[GGA-PBE] ordered Na0.25Li1.75O (Cm), +0.5% (010) biaxial strain (remark: doubtful): harmonic mean of the directional hole effective masses = 2.442 m0
[GGA-PBE] ordered Al0.5Ga0.5Sb (P-4m2): harmonic mean of the directional hole effective masses = 0.066 m0
[LDA] Cu3NbSe2S2 (Cmm2), -0.5% biaxial strain in the (001) plane: harmonic mean of the directional hole effective masses = 0.637 m0
[PBE+D3(BJ)] I-AuBr (I41/amd), +2.4% shear strain between [001] and [100]: harmonic mean of the directional hole effective masses = 0.416 m0, E(ε) − E(0) = 0.019 meV per atom, τ_shear = 0.010 GPa
[GGA-PBEsol] Al3B5N8 (Cm), uniaxial [100] strain of -1%: harmonic mean of the directional hole effective masses = 0.722 m0, E(ε) − E(0) = 1.231 meV per atom, uniaxial normal stress (compression negative) = -5.164 GPa
[LDA] ordered WS1.25Se0.75 (P3m1), under biaxial strain of -1.5% in the (0001) plane, other dimensions fixed: harmonic mean of the directional hole effective masses = 0.820 m0
[WC] InGaAlP3 (Imm2): harmonic mean of the directional hole effective masses = 0.230 m0
[LDA (VWN)] moschelite (mercury(I) iodide), 3 GPa: harmonic mean of the directional hole effective masses = 0.340 m0
[r²SCAN] In2SeS (Pmn21), +1.6% biaxial strain in the (001) plane, other dimensions held: harmonic mean of the directional hole effective masses = 0.653 m0, E(ε) − E(0) = 2.179 meV per atom, mean in-plane stress σ∥ (positive = tensile) = 0.854 GPa
[GGA-PBEsol] matlockite-type SrFBr (P4/nmm), uniaxial [110] strain of -1% (remark: doubtful): harmonic mean of the directional hole effective masses = 1.163 m0
[LDA] ScInYN3 (C2/m) (remark: doubtful): harmonic mean of the directional hole effective masses = 0.389 m0
[GGA-PBE] MnHfO3 (R3c), under biaxial strain of +1.5% in the (0001) plane, other dimensions fixed (remark: doubtful): harmonic mean of the directional hole effective masses = 6.155 m0, E(ε) − E(0) = 6.472 meV per atom
[GGA-PBE] m-hafnium dioxide, +1.5% (001) biaxial strain: harmonic mean of the directional hole effective masses = 2.362 m0
[GGA-PBEsol] Zr2N2S (P-3m1), -1.2% biaxial strain in the (11-20) plane: harmonic mean of the directional hole effective masses = 0.409 m0, E(ε) − E(0) = 3.641 meV per atom, mean in-plane stress σ∥ (positive = tensile) = -3.280 GPa
[r²SCAN+D3(BJ)-ATM] YInAlGaO6 (R3), +1% (0001) biaxial strain (remark: doubtful): harmonic mean of the directional hole effective masses = 2.252 m0
[GGA-PBEsol] Ag2PbGeO4 (Ama2): harmonic mean of the directional hole effective masses = 2.543 m0